Calculations on ZrTa$_{4}$Ru$_{5}$ [P4/mmm] with r2SCAN meta-GGA yield an average interband ε₂ between 800 and 2500 nm of 35.
With r2SCAN meta-GGA, we obtain for TiRh$_{4}$Ga$_{3}$ [P4/mmm] an average interband ε₂ between 800 and 2500 nm of 18.
Calculations on PtAg$_{4}$Au [C2/m] with r2SCAN meta-GGA yield an average interband ε₂ between 800 and 2500 nm of 24.
With r2SCAN meta-GGA, we obtain for LaRhTe [P6$_{3}$/mmc] an average interband ε₂ between 800 and 2500 nm of 13.
With r2SCAN meta-GGA, we obtain for SrIr$_{6}$In$_{12}$ [R$\bar{3}$m] an average interband ε₂ between 800 and 2500 nm of 33.
Calculations on CrIr5 [Cmmm] with r2SCAN meta-GGA yield an average interband ε₂ between 800 and 2500 nm of 57.
With r2SCAN meta-GGA, we obtain for Sc2RuB6 [Pbam] an average interband ε₂ between 800 and 2500 nm of 17.
With r2SCAN meta-GGA, we obtain for Ca$_{2}$NiP [Amm2] an average interband ε₂ between 800 and 2500 nm of 14.
Calculations on Zr3In7 [C2/m] with r2SCAN meta-GGA yield an average interband ε₂ between 800 and 2500 nm of 35.
Calculations on Ba$_{2}$Sr$_{2}$Pt [P4/mmm] with r2SCAN meta-GGA yield an average interband ε₂ between 800 and 2500 nm of 23.
With r2SCAN meta-GGA, we obtain for La$_{3}$Pd$_{7}$Ge$_{2}$ [I4/mmm] an average interband ε₂ between 800 and 2500 nm of 22.
Calculations on HfTiNi$_{2}$Cu$_{2}$Al$_{2}$ [P$\bar{4}$m2] with r2SCAN meta-GGA yield an average interband ε₂ between 800 and 2500 nm of 35.
With r2SCAN+rVV10, we obtain for La$_{3}$GeN [P4/mbm] an average interband ε₂ between 800 and 2500 nm of 19.
With r2SCAN+rVV10, we obtain for BaPtAs2 [P2/m] an average interband ε₂ between 800 and 2500 nm of 5.3.
Calculations on Pd6AgBi2 [C2/m] with r2SCAN meta-GGA yield an average interband ε₂ between 800 and 2500 nm of 43.
With r2SCAN meta-GGA, we obtain for Mo$_{2}$Ni$_{6}$Rh [C2/m] an average interband ε₂ between 800 and 2500 nm of 60.
Calculations on Zr$_{2}$VMn$_{3}$ [R$\bar{3}$m] with r2SCAN meta-GGA yield an average interband ε₂ between 800 and 2500 nm of 37.
Calculations on Zr$_{3}$AuAl$_{3}$ [Cmcm] with r2SCAN meta-GGA yield an average interband ε₂ between 800 and 2500 nm of 33.
Calculations on ScRuPdZn [Pmmm] with r2SCAN meta-GGA yield an average interband ε₂ between 800 and 2500 nm of 22.
Calculations on Ta$_{3}$V$_{3}$Rh$_{2}$ [R32] with r2SCAN meta-GGA yield an average interband ε₂ between 800 and 2500 nm of 63.
Calculations on Y$_{3}$PdAl$_{3}$Ge$_{2}$ [P$\bar{6}$2m] with r2SCAN meta-GGA yield an average interband ε₂ between 800 and 2500 nm of 18.
With r2SCAN+rVV10, we obtain for La2NiTe [R-3m] an average interband ε₂ between 800 and 2500 nm of 19.
Calculations on ZrMoSi [Pmmn] with r2SCAN meta-GGA yield an average interband ε₂ between 800 and 2500 nm of 37.
With r2SCAN meta-GGA, we obtain for Rh$_{3}$IrCu [P$\bar{1}$] an average interband ε₂ between 800 and 2500 nm of 124.